PBEsol gives Cu2 Ge1 Hg1 S2 Te2 (Pmn2₁) a formation energy of -0.2 eV per atom.